Calculated properties

Within RPBE on rescaled r2SCAN geometries, a free-standing (100) nanofilm (thickness 0.5 nm) of cubic ScAl2 (Fd-3m, cubic) (N = 5 layers, Al-terminated both sides, T = 300 K, current along the poorer-conducting in-plane <110> axis) (remark: not checked against measurements) is found to have a ballistic conductance per unit width of 2.83 G₀/nm, a ballistic conductance per unit cross-sectional area of 0.430 ×10¹⁵ S/m², a per-area ballistic conductance ratio (G/A)/(G/A)_bulk of 0.807 and a conductivity ratio σ/σ_bulk assuming equal, constant relaxation times of 0.931.
Within PBEsol on rescaled r2SCAN geometries, a free-standing 0.68 nm thick (11-20) film of Ru (P63/mmc) (5 atomic layers, with 5 N atoms/nm² adsorbed in an ordered layer on the top face, 300 K, current along [0001]) (remark: not checked against measurements; functionals differ widely on its moments) is found to have a ballistic Landauer conductance per unit width at μ − E_F = -0.2 eV of 9.66 G₀/nm, a ballistic Landauer conductance per unit width at μ − E_F = -0.1 eV of 8.40 G₀/nm, a ballistic Landauer conductance per unit width at μ − E_F = +0.1 eV of 9.53 G₀/nm and a ballistic Landauer conductance per unit width at μ − E_F = +0.2 eV of 8.93 G₀/nm.